Computed values

Calculations on TlLuTe2 in R-3m with G₀W₀@r2SCAN (with r2SCAN's spin-orbit coupling added) yield a calculated lowest direct G₀W₀ quasiparticle gap including SOC of 2.26 eV and a calculated G0W0+SOC direct–fundamental gap difference of 1.01 eV.
Calculations on Cs<sub>5</sub>Te<sub>3</sub> in I4/m with G₀W₀@r2SCAN (with r2SCAN's spin-orbit coupling added) yield a calculated lowest direct G₀W₀ quasiparticle gap including SOC of 2.23 eV and a calculated G0W0+SOC direct–fundamental gap difference of 0.05 eV.
Calculations on CuPt-ordered GaAs<sub>0.5</sub>P<sub>0.5</sub> with G₀W₀@r2SCAN (with r2SCAN's spin-orbit coupling added) yield a calculated lowest direct G₀W₀ quasiparticle gap including SOC of 2.02 eV and a calculated G0W0+SOC direct–fundamental gap difference of 0.00 eV.
With G₀W₀@r2SCAN (with r2SCAN's spin-orbit coupling added), we obtain for SrAlGeF in P3m1 a calculated lowest direct G₀W₀ quasiparticle gap including SOC of 2.24 eV and a calculated G0W0+SOC direct–fundamental gap difference of 0.81 eV.
With G₀W₀@r2SCAN (with r2SCAN's spin-orbit coupling added), we obtain for Sc2S3-type Lu<sub>2</sub>Se<sub>3</sub> a calculated lowest direct G₀W₀ quasiparticle gap including SOC of 2.52 eV and a calculated G0W0+SOC direct–fundamental gap difference of 0.00 eV.
With G₀W₀@r2SCAN (with r2SCAN's spin-orbit coupling added), we obtain for Ba3Hf2O7 in I4/mmm a calculated lowest direct G₀W₀ quasiparticle gap including SOC of 5.74 eV and a calculated G0W0+SOC direct–fundamental gap difference of 0.09 eV.
With G₀W₀@r2SCAN, we obtain for MgB<sub>4</sub> in Pnma a calculated lowest direct G₀W₀ quasiparticle gap including SOC of 1.21 eV and a calculated G0W0+SOC direct–fundamental gap difference of 0.42 eV.
With G₀W₀@r2SCAN (with r2SCAN's spin-orbit coupling added), we obtain for chalcopyrite AgGaTe<sub>2</sub> a calculated lowest direct G₀W₀ quasiparticle gap including SOC of 1.19 eV and a calculated G0W0+SOC direct–fundamental gap difference of 0.00 eV.
Calculations on Bi(TeO<sub>3</sub>)I in P2<sub>1</sub>/c with G₀W₀@r2SCAN (with r2SCAN's spin-orbit coupling added) yield a calculated lowest direct G₀W₀ quasiparticle gap including SOC of 3.56 eV and a calculated G0W0+SOC direct–fundamental gap difference of 0.04 eV.
With G₀W₀@r2SCAN (with r2SCAN's spin-orbit coupling added), we obtain for RuMo<sub>2</sub>Se<sub>4</sub> in P-1 a calculated lowest direct G₀W₀ quasiparticle gap including SOC of 0.98 eV and a calculated G0W0+SOC direct–fundamental gap difference of 0.00 eV.
With G₀W₀@r2SCAN (with r2SCAN's spin-orbit coupling added), we obtain for orthorhombic CaZrO<sub>3</sub> a calculated lowest direct G₀W₀ quasiparticle gap including SOC of 6.26 eV and a calculated G0W0+SOC direct–fundamental gap difference of 0.00 eV.
Calculations on rhombohedral perovskite LaGaO<sub>3</sub> with G₀W₀@r2SCAN (with r2SCAN's spin-orbit coupling added) yield a calculated lowest direct G₀W₀ quasiparticle gap including SOC of 6.04 eV and a calculated G0W0+SOC direct–fundamental gap difference of 0.10 eV.
With G₀W₀@r2SCAN (with r2SCAN's spin-orbit coupling added), we obtain for wurtzite MgTe in P6<sub>3</sub>mc a calculated lowest direct G₀W₀ quasiparticle gap including SOC of 3.88 eV and a calculated G0W0+SOC direct–fundamental gap difference of 0.00 eV.
Calculations on ZnGaAsS in R3m with G₀W₀@r2SCAN (with r2SCAN's spin-orbit coupling added) yield a calculated lowest direct G₀W₀ quasiparticle gap including SOC of 2.05 eV and a calculated G0W0+SOC direct–fundamental gap difference of 0.00 eV.
With G₀W₀@r2SCAN (with r2SCAN's spin-orbit coupling added), we obtain for ordered ZnSe<sub>0.8</sub>S<sub>0.2</sub> in I-4 a calculated lowest direct G₀W₀ quasiparticle gap including SOC of 2.74 eV and a calculated G0W0+SOC direct–fundamental gap difference of 0.00 eV.
Calculations on double perovskite Ba<sub>2</sub>YTaO<sub>6</sub> in Fm-3m with G₀W₀@r2SCAN (with r2SCAN's spin-orbit coupling added) yield a calculated lowest direct G₀W₀ quasiparticle gap including SOC of 5.45 eV and a calculated G0W0+SOC direct–fundamental gap difference of 0.00 eV.